Crystal, Symmetry, System, Method, Result
MnNi2Al4, "R-3m, No. 166", "V_Mn^{×} center, supercell size: 28 atoms", DFT (PBEsol), electronic DOS in a window of about ±0.4 eV centered on the Fermi energy 0.469 states/eV per atom; spin polarisation of the electronic states near the Fermi level -37.11 %; total spin moment per cell 5.346 Bohr magnetons; largest local magnetic moment (spin contribution) 1.878 Bohr magnetons
MnIrSi2, C2/m, -, DFT (PBEsol), electronic DOS in a window of about ±0.4 eV centered on the Fermi energy 0.312 states/eV per atom; Hill-averaged shear modulus G_H 109.3 GPa; E_VRH 287.8 GPa; Poisson's ratio (Voigt–Reuss–Hill average) 0.317; longitudinal acoustic velocity (polycrystalline average) 6.192 km s⁻¹; polycrystalline transverse sound velocity 3.206 km s⁻¹